| crystal | case | theory | remark | result |
|---|---|---|---|---|
| Cu$_2$O(100) surface bearing 5.6 bridging OH groups per nm², representing the native oxide of copper | reaction O-H* + CoCp2 → O-Co(C5H5)* + CpH (CoCp2 = bis(cyclopentadienyl)cobalt), 1.43 nm² cell | HSE06-D3(BJ)//r2SCAN+rVV10 | not checked against measurements; its electronic state is in doubt | reaction energy (from the separated reactants to the separated products) 0.11 eV; desorption energy of the gaseous product -0.05 eV |
| the reaction Ru(tmm)(CO)3* + O* → Ru(tmm)(CO)2* + CO2* on Ru(10-11) | tmm: trimethylenemethane | rev-vdW-DF2 | this method puts whole depositions too far uphill | reaction energy (each species adsorbed separately) 0.42 eV |
| amorphous InGaZnO4 with 6.9 OH per nm² | reaction O-H* + MoO2Cl2 → O-MoOCl2(OH)*, 1.16 nm² cell | HSE06-D3(BJ)//r2SCAN+rVV10 | not checked against measurements; one patch of a glass that a learned potential made; the slab has a lower form | reaction energy (from the separated reactants to the adsorbed products, with the surface annealed) -1.66 eV |
| CH$_3$CH$_2$CH$_2$C(a) → CH$_3$CH$_2$CHC(a) + H(a) on the Si-terminated (10-12) face of NbSi$_2$ | - | RPBE//rev-vdW-DF2 | not checked against measurements | reaction energy (each species adsorbed separately) 0.23 eV |
| amorphous HfO$_2$ surface with an OH density of 6.7 nm⁻² | reaction MoOF4 → MoOF3* + F*, 1.19 nm² cell | r2SCAN+rVV10 | not checked against measurements; one patch of a glass that a learned potential made; other bonds change too | reaction energy (from the separated reactants to the adsorbed products) -2.39 eV |
| amorphous Al2O3 with 7.2 OH per nm² | reaction MoCl5 → MoCl4* + Cl* at a full inhibitor layer of ethanol (bound by EtOH + OH* → C2H5O* + H2O; 5.4 per nm²), 1.11 nm² cell | r2SCAN+rVV10 | not checked against measurements; one patch of a glass that a learned potential made; the slab has a lower form | reaction energy (from the separated reactants to the adsorbed products) 0.13 eV |
| the reaction CH2NH2* → CH2* + NH2* on Si-terminated C49-TiSi2(021) (axes a < c < b) | - | RPBE//rev-vdW-DF2 | not checked against measurements | reaction energy (each species adsorbed separately) -0.73 eV |
| hydrogenated amorphous silicon carbonitride (SiCN:H) with 21% H (modelled as Si46N32C26H28) | reaction Si-N + HF → Si-F + H-N of one molecule with one Si-N bond, at one 1.79 Å bond picked as typical, with the attacked Si bonded to 3 N and 1 C, and the leaving N to 3 Si at angles of 116° and 120° to the bond | r2SCAN on r2SCAN+rVV10 geometries | the same calculation in r2SCAN+rVV10 missed its lab check on reaction energies; the glass is a bond-switching model; this glass's gap and easiest reactions may be those of defects; the attacked bond doesn't fully break | reaction energy (from the free gas and the empty glass, negative if favourable) -0.09 eV |